First-principles data

According to PBE, S substituting for N (site 3 of 8) in Ge3Si3N8 (Pm) (1 in 16) (remark: doubtful: it includes the strain energy of another functional's geometry) has a substitutional energy of 3.92 eV. At the PBE+D3(BJ) level, a Si<sub>In</sub> center (site 2 of 2) in epsilon-indium monoselenide (1 in 16) shows a substitutional energy of 1.50 eV. At the SevenNet-0 (machine-learned potential) level, a Br<sub>O</sub> center (site 2 of 3) in ordered Zr<sub>0.25</sub>Ti<sub>0.75</sub>O<sub>2</sub> (No. 21) (1 in 24) shows a substitutional energy of 3.97 eV. At the PBEsol level, a Be<sub>B</sub> center in chalcopyrite CuBS<sub>2</sub> (1 in 8) shows a substitutional energy of -0.89 eV.